Calculations on a complex of an O substitutional on N and a vacant Al site (ON–VAl) in AlN (charge +1, spin 3/2, about Cs symmetry, nucleus: Al with 4 N at 1.87 to 1.89 Å, 1.89 Å from the atom with the most spin, mean of 2 alike) with HSE (remark: a state with opposed spins is lower; the ground state is unsure; the isotropic part lacks core polarization) yield an isotropic component of the aluminum-27 hyperfine interaction of -9.80 MHz and an axial part b of the aluminum-27 hyperfine interaction (A∥ = A_iso + 2b) of 0.30 MHz.